Computed values

NaLuO2 (I41/amd), biaxial ε_∥ = +1.5%, (001) plane by DFT-PBE -> lattice constant a 4.600 Å, lattice constant c 9.913 Å, density 7.283 g/cm³, mean distance to the nearest neighbour 2.237 Å, shortest distance from Lu to its first shell of neighbours 2.210 Å, longest distance from Lu to its first shell of neighbours 2.315 Å
MgSiN2 (R3m), biaxial ε_∥ = +3%, (0001) plane by DFT-PBE -> lattice constant a 3.191 Å, lattice constant c 15.82 Å, density 2.870 g/cm³, mean distance to the nearest neighbour 1.816 Å, shortest distance from Si to its first shell of neighbours 1.653 Å, longest distance from Si to its first shell of neighbours 1.653 Å [experiment: unstrained MgSiN2 (Pna21): density 3140 kg/m³ (ceramic, 300 K)]
Zr3S4 (Cmmm), biaxial ε_∥ = +1.5%, (100) plane by DFT-PBE -> lattice constant a 7.271 Å, lattice constant b 10.35 Å, lattice constant c 3.720 Å, density 4.768 g/cm³, mean distance to the nearest neighbour 2.597 Å, shortest distance from Zr to its first shell of neighbours 2.588 Å
Sb4As3I3 (Cm), [001] axis strained uniaxially by +1.5% by PBE+D3(BJ) -> lattice constant a 20.96 Å, lattice constant b 4.067 Å, lattice constant c 7.158 Å, density 5.985 g/cm³, mean distance to the nearest neighbour 2.857 Å, shortest distance from I to its first shell of neighbours 3.047 Å
Hf2ZrTiO8 (P-42m), biaxial ε_∥ = -0.5%, (001) plane by DFT (LDA) -> lattice constant a 4.961 Å, lattice constant c 5.017 Å, density 8.394 g/cm³, mean distance to the nearest neighbour 1.972 Å, shortest distance from Ti to its first shell of neighbours 1.850 Å, longest distance from Ti to its first shell of neighbours 1.850 Å
SnGe4Te5 (R3m) by DFT-PBEsol -> lattice constant a 4.214 Å, lattice constant c 52.94 Å, density 6.409 g/cm³, mean distance to the nearest neighbour 2.879 Å
FeCoB2 (P21/m), biaxial ε_∥ = -1.6%, (001) plane by DFT-PBE -> lattice constant a 3.896 Å, lattice constant b 2.961 Å, lattice constant c 5.372 Å, density 7.310 g/cm³, mean distance to the nearest neighbour 1.944 Å, shortest distance from B to its first shell of neighbours 1.787 Å
Pb2HfSnO6 (P4/mmm), at 10 GPa by DFT-r2SCAN -> lattice constant a 4.041 Å, lattice constant c 8.028 Å, density 10.23 g/cm³, mean distance to the nearest neighbour 2.175 Å, shortest distance from Hf to its first shell of neighbours 2.021 Å, longest distance from Hf to its first shell of neighbours 2.021 Å
In3Ga3S2Se4 (Cm) by r2SCAN+D3(BJ) -> lattice constant a 16.66 Å, lattice constant b 3.814 Å, lattice constant c 12.02 Å, density 4.942 g/cm³, mean distance to the nearest neighbour 2.472 Å, β of the conventional cell 124.8 °
HgZn3Te4 (P3m1) by DFT-PBE -> lattice constant a 4.439 Å, lattice constant c 14.66 Å, density 6.021 g/cm³, mean distance to the nearest neighbour 2.702 Å
RuCuAl2 (Cmme), -1.2% uniaxial strain along [100] by DFT-r2SCAN -> lattice constant a 5.009 Å, lattice constant b 8.164 Å, lattice constant c 5.123 Å, density 6.931 g/cm³, mean distance to the nearest neighbour 2.524 Å, shortest distance from Cu to its first shell of neighbours 2.504 Å
HfZrNbN3 (P3m1), biaxial ε_∥ = +1%, (0001) plane by DFT-PBE -> lattice constant a 3.237 Å, lattice constant c 7.735 Å, density 9.576 g/cm³, mean distance to the nearest neighbour 2.249 Å, shortest distance from N to its first shell of neighbours 2.238 Å, longest distance from N to its first shell of neighbours 2.330 Å
AlBNAs (Pmm2), P = 8 GPa by DFT-PBEsol -> lattice constant a 2.674 Å, lattice constant b 3.535 Å, lattice constant c 4.879 Å, density 4.562 g/cm³, mean distance to the nearest neighbour 1.791 Å, shortest distance from N to its first shell of neighbours 1.554 Å
In3GaPAs3 (R3m) by DFT-PBEsol -> lattice constant a 4.191 Å, lattice constant c 41.24 Å, density 5.320 g/cm³, mean distance to the nearest neighbour 2.545 Å, shortest distance from As to its first shell of neighbours 2.452 Å, longest distance from As to its first shell of neighbours 2.623 Å
Al8P2As3Sb3 (P3m1), [0001] axis strained uniaxially by +1.2% by DFT-r2SCAN -> lattice constant a 4.089 Å, lattice constant c 27.40 Å, density 3.633 g/cm³, mean distance to the nearest neighbour 2.491 Å, shortest distance from Al to its first shell of neighbours 2.393 Å, longest distance from Al to its first shell of neighbours 2.688 Å
Cs2RbF3 (I4/mmm) by DFT-PBE -> lattice constant a 4.251 Å, lattice constant c 18.00 Å, density 4.170 g/cm³, mean distance to the nearest neighbour 2.917 Å, shortest distance from Rb to its first shell of neighbours 2.872 Å, longest distance from Rb to its first shell of neighbours 3.006 Å